Formula	Space group	Case	Method	Remark	Result
La2AuGe	P4/mmm	Pt substituting for Au, 1 in 8	AM05	doubtful: it includes the strain energy of another functional's geometry	energy of substitution -0.40 eV
ScZr5Zn4	P4/mmm	Hg substituting for Zn (site 1 of 2), 1 in 16	r²SCAN+D3(BJ)	-	energy of substitution 0.29 eV
Sc2Zr2O7	C2/m	(110) surface, 10.6 Å film	HSE06	-	E_vac − E_CBM 2.24 eV
Co₃RhLa₂As₄	C222, no. 21	-	PBEsol+DMFT	-	long-time d-shell moment in the paramagnet (maximum over sites) 0.587 μB; largest instantaneous d-electron local moment 1.509 μB
Pb5HgTe6	C2/m	(010) surface, 6.8 Å film	r²SCAN	-	surface formation energy 0.46 J/m^2
InAlSb2	R3m	(11-20) surface, 11.2 Å film	r²SCAN	-	IP 4.93 eV
Ag₅Pt (1 1 0) surface	P4/mmm, no. 123	8.0 Å film	HSE06	doubtful: it includes the strain energy of another functional's geometry	surface formation energy 0.98 J/m^2
CuHfSc (1 1 0) surface	I4mm, no. 107	11.1 Å film	MS-B86bl	doubtful: it includes the strain energy of another functional's geometry	surface formation energy 1.39 J/m^2
UVMoO6	Cm	-	PBEsol	-	cell volume per atom 12.4 Å³/atom
Hf₂PbBaO₆	Pmm2, no. 25	N_O center (site 4 of 4), 8.33% N	HSEsol	-	theoretical max. energy gap near E_F 1.852 eV; theoretical E_LUMO − E_HOMO 0.792 eV; total spin magnetic moment of the cell 1 μB; largest on-site spin moment 0.536 μB
CoFe₇B₄	Amm2, no. 38	Cr_Fe center (site 2 of 5), 1 in 21	BEEF-vdW	-	density of states within about 0.4 eV of the Fermi energy 0.788 states/eV per atom; spin polarisation near the Fermi level -24.08 %; total spin magnetic moment of the cell 41.87 μB; largest on-site spin moment 2.217 μB
Pb₂GeBr₆	P3̄1m, no. 162	2D sheet, 4 layers	LDA	-	theoretical band-gap energy 2.05 eV
GaCr₂C MAX phase	-	Ag_Ga center, 1 in 8	vdW-DF3-opt1	-	density of states within about 0.4 eV of the Fermi energy 0.866 states/eV per atom
AlAgS₂	P3m1, no. 156	Mo_Ag center, 1 in 9	LDA	-	total spin magnetic moment of the cell 5.004 μB; largest on-site spin moment 3.077 μB
In₃WTi₄	P4/mmm, no. 123	V_W× center, 32-atom cell	HISS	-	density of states within about 0.4 eV of the Fermi energy 0.486 states/eV per atom
Ta2Sn3S2Se8	P3m1	neutral Se vacancy (site 6 of 8), 45-atom cell	r²SCAN+D3(BJ)	-	mean outward NN displacement Δr around the defect 0.006 Å; maximum displacement of a host atom from its unrelaxed position 0.640 Å